Simulation summary

r2SCAN+rVV10 gives Ca₂SeBr₂ (P3̄m1) a hull distance of 2 meV atom⁻¹, a cohesive energy of the solid of 4.33 eV/atom and a ρ_calc of 3.59 g cm⁻³.
r2SCAN predicts that the (10-10) surface of MgRhTeO6 (P-31c) (ending in TeO2 (out of RhTeO4) over RhO2 (out of RhTeO4) and Mg2O4) has a vertical relaxation of surface oxygen (negative towards the centre of the slab) of -0.27 Å and a vertical relaxation of surface tellurium (negative towards the centre of the slab) of -0.06 Å.
r2SCAN with HSE06 band edges gives substitutional cobalt on the zinc site in Sc₂ZnO₄ (Fd3̄m) (remark: further charges may be stable) a no-phonon line energy for electron trapping by the defect in charge state +1 of 3.10 eV, a relaxation energy for electron capture in charge state +1 of 0.95 eV, a mean energy of the phonons coupled to electron capture by a center of charge +1 of 75 meV, a lower bound on the Huang–Rhys factor S for electron capture in charge state +1 of 12.6, a configuration-coordinate crossing-point barrier for electron capture by the +1 charge state of 1.21 eV and a photoluminescence peak energy for radiative recombination of a conduction-band electron with the defect in charge state +1 of 2.15 eV.
r2SCAN gives a (110) slab of RuVAs (F4̄3m) (outermost layer RuVAs, subsurface RuVAs, from the bulk band edges) a VBM depth below vacuum of 4.4 eV.